r2SCAN+rVV10//rev-vdW-DF2 run on the reaction CH3N(C)CH2* → CH3NC* + CH2* on Cu(111) (remark: not checked against measurements) finished: surface reaction energy ΔE, each adsorbate in its own cell = -0.20 eV
rev-vdW-DF2 run on BH2N(C(CH3)(NCH3))(CH3)* → BHN(C(CH3)(NCH3))(CH3)* + H* on the Rh(111) surface (remark: not checked against measurements) finished: surface reaction energy ΔE, each adsorbate in its own cell = -0.22 eV
RPBE//rev-vdW-DF2 run on CH3CNCH2(a) → CH2CNCH2(a) + H(a) on the Al-terminated (001) face of θ-CuAl2 (remark: not checked against measurements; the surface itself rearranges) finished: surface reaction energy ΔE, each adsorbate in its own cell = 0.21 eV
optB88-vdW//rev-vdW-DF2 run on formation of surface-bound Al(N(CH3)2)Cl and N(CH3)2 species from adsorbed Al(N(CH3)2)2Cl on the (110) face of CoAl terminated by aluminum and cobalt (remark: this method puts whole depositions too far uphill) finished: surface reaction energy ΔE, each adsorbate in its own cell = 0.20 eV
rev-vdW-DF2//r2SCAN+rVV10 run on amorphous Si3N4 film surface with NH2 and NH site densities of 4.3 and 4.3 nm⁻², respectively, reaction [C4H7O2]* + MoCl5 → Cl* + [C4H7O2]MoCl4 at a full inhibitor layer of butanoic acid (bound by nPrCOOH + NH2* → C4H7O2* + NH3; 4.3 per nm²), less one molecule per cell,, supercell area of 1.16 nm² (remark: not checked against measurements; its edge-sharing tetrahedra may be unusually reactive; one patch of a glass that a learned potential made; the separated products may be too high; the slab has a lower form) finished: energy of the separated products relative to the separated reactants = 0.09 eV
RPBE//rev-vdW-DF2 run on NCH2CHN* → NCHCHN* + H* on Al/Ni-terminated NiAl(110) (remark: not checked against measurements) finished: surface reaction energy ΔE, each adsorbate in its own cell = -0.10 eV
rev-vdW-DF2//r2SCAN+rVV10 run on Mo (110), bare, reaction MoOF4 → MoOF3* + F* at a full inhibitor layer of bis(dimethylamino)dimethylsilane (bound by SiMe2(NMe2)2 → SiC6H17N2* + ½ H2; 2.0 per nm²), supercell area of 1.54 nm² (remark: not checked against measurements; the inhibitors move aside, over an unknown barrier) finished: reaction energy with the products still adsorbed, referenced to the separated reactants = -3.52 eV
ωB97M-V//r2SCAN+rVV10 run on amorphous Al2O3 with 7.2 OH per nm², reaction [C2H5O]* + HfCl4 → Cl* + [C2H5O]HfCl3 at a full inhibitor layer of ethanol (bound by EtOH + OH* → C2H5O* + H2O; 5.4 per nm²), less one molecule per cell,, 1.11 nm² cell (remark: not checked against measurements; one patch of a glass that a learned potential made; the slab has a lower form) finished: energy of the separated products relative to the separated reactants = 0.19 eV
r2SCAN on r2SCAN+rVV10 geometries run on amorphous-phase HfAl2O5, reaction Al-O + NH3 → Al-NH2 + H-O of one molecule with one Al-O bond, at one 1.83 Å bond picked for a low transition state and for a low product, with the attacked Al bonded to 4 O, and the leaving O to 2 Al and 1 Hf at angles of 109° and 132° to the bond (remark: the same calculation in r2SCAN+rVV10 missed its lab check on reaction energies; a learned potential made the glass; other bonds change too; the search is unsure in glasses with a metal) finished: reaction energy relative to the gas-phase molecule and the pristine glass (negative = exothermic) = 0.21 eV
RPBE//rev-vdW-DF2 run on surface reaction cyclo[C(CH2CH3)(SiCl)CHCHCHCH](ads) → EtCp(ads) + SiCl(ads) on NiSi(111) with mixed Ni/Si termination (remark: not checked against measurements; the surface itself rearranges) finished: surface reaction energy ΔE, each adsorbate in its own cell = -0.78 eV
rev-vdW-DF2 run on surface reaction NH3(ads) + I(ads) → NH2(ads) + HI(ads) on N/Ti-terminated TiN(100) (remark: not checked against measurements) finished: surface reaction energy ΔE, each adsorbate in its own cell = 2.01 eV
HSE06-D3(BJ)//r2SCAN+rVV10 run on Si(111) with a full layer of F, one on each top Si atom, etch step (*Si)SiF3 + *Si-F → *Si + *Si + SiF4(g) (SiF4 leaving, with a neighbour's F; once the site has reacted with 2 F2), cell area 1.15 nm² (remark: r2SCAN+rVV10 missed its lab check on desorption; an adsorbed atom starts beneath the surface) finished: reaction energy including product desorption = -0.17 eV, desorption energy of the volatile product = 0.31 eV
optB88-vdW//r2SCAN+rVV10 run on a-SiO2 slab with 4.1 surface OH per nm², reaction OH* + HCOOH → O2CH* + H2O, supercell area of 1.45 nm² (remark: not checked against measurements; one patch of a glass that a learned potential made; other bonds change too; the slab has a lower form) finished: reaction energy with the products still adsorbed, referenced to the separated reactants = -0.50 eV, energy of the separated products relative to the separated reactants = 0.08 eV, E_des of the gaseous product = 0.57 eV
optB88-vdW//rev-vdW-DF2 run on H2* + Cl* → HCl* + H* on CoSi2 (111), Si-terminated surface (remark: not checked against measurements) finished: surface reaction energy ΔE, each adsorbate in its own cell = 0.46 eV
optB88-vdW//r2SCAN+rVV10 run on bare Pt(111), reaction Hf(NMe2)4 → Hf(NMe2)3* + NMe2* (Hf(NMe2)4 = tetrakis(dimethylamido)hafnium) at a full inhibitor layer of trimethoxy(propyl)silane (bound by Si(nPr)(OMe)3 → SiC6H15O3* + ½ H2; 1.8 per nm²), 1.67 nm² cell (remark: not checked against measurements) finished: reaction energy with the products still adsorbed, referenced to the separated reactants = -0.60 eV
rev-vdW-DF2//r2SCAN+rVV10 run on uncovered Ti(0001) surface, etch step HBr(g) → Br (on 3 Ti) + H (on 3 Ti) (HBr breaking its H-Br bond), cell area 1.19 nm² (remark: not checked against measurements; its electronic state is in doubt; r2SCAN+rVV10's magnetism here may be an artefact) finished: energy change from the separated reactants to the product = -3.64 eV
RPBE//rev-vdW-DF2 run on dissociation of adsorbed CH3CH2CH2 into adsorbed CH3CHCH2 and H on Mo/N-terminated β-Mo2N(001) (remark: not checked against measurements) finished: surface reaction energy ΔE, each adsorbate in its own cell = 0.21 eV
rev-vdW-DF2 run on reaction cyclo[CCHCHCHCH]* → CHCHCHCHC* on Si-terminated C54-TiSi2(111) (remark: not checked against measurements; the surface itself rearranges) finished: surface reaction energy ΔE, each adsorbate in its own cell = 0.01 eV
r2SCAN+rVV10//rev-vdW-DF2 run on the reaction Ru(CH2CHCHCH)(PhEt)* → Ru(PhEt)* + CH2CHCHCH* on Ru(10-15), PhEt: ethylbenzene (remark: this method puts whole depositions too far uphill) finished: surface reaction energy ΔE, each adsorbate in its own cell = -0.11 eV
ωB97M-V//r2SCAN+rVV10 run on otherwise clean GaN(10-10), with one Al atom in the nearest like top site that isn't bonded to the site, reaction H* + H* → H2(g) (recombinative desorption) at two bonded surface atoms (Ga-H and N-H), surface supercell of 1.32 nm² (remark: not checked against measurements) finished: reaction energy to the separated products = 2.03 eV, reaction energy to the adsorbed products, before desorption = 1.85 eV, desorption energy of the gas-phase product = 0.18 eV
r2SCAN on r2SCAN+rVV10 geometries run on hydrogenated a-Si containing 10 atomic percent hydrogen (represented by H12Si108), reaction Si-Si + H2O → Si-OH + H-Si of one molecule with one Si-Si bond, at one representative 2.37 Å bond, attacked Si coordinated to 4 Si, leaving Si coordinated to 4 Si at 90°, 96° and 116° to that bond (remark: the same calculation in r2SCAN+rVV10 missed its lab check on reaction energies; a learned potential made the glass; some cells of the glass have a lower form) finished: reaction energy relative to the gas-phase molecule and the pristine glass (negative = exothermic) = 0.32 eV
HSE06-D3(BJ)//r2SCAN+rVV10 run on amorphous MoO3 slab with a surface OH density of 4.1 per nm², modeling the native oxide on molybdenum, reaction [C4H9S]* + MoCl5 → Cl* + [C4H9S]MoCl4 at a full inhibitor layer of butanethiol (bound by BuSH + OH* → C4H9S* + H2O; 4.1 per nm²), less one molecule per cell,, supercell area of 1.46 nm² (remark: not checked against measurements; a structure isn't fully relaxed; one patch of a glass that a learned potential made; other bonds change too) finished: reaction energy with the products still adsorbed, referenced to the separated reactants = -0.58 eV
rev-vdW-DF2 run on dissociation of adsorbed Ni(CH3N(CH3)CH2C(CH3)O) into Ni* and CH3N(CH3)CH2C(CH3)O* on Ni(111) (remark: this method puts whole depositions too far uphill) finished: surface reaction energy ΔE, each adsorbate in its own cell = 0.37 eV
r2SCAN+rVV10//rev-vdW-DF2 run on reaction Ru(Me-amd)2(CO)* → Ru(Me-amd)(CO)* + Me-amd* on Al-terminated RuAl(100), Me-amd: N,N'-dimethylacetamidinate (remark: this method puts whole depositions too far uphill) finished: surface reaction energy ΔE, each adsorbate in its own cell = -0.59 eV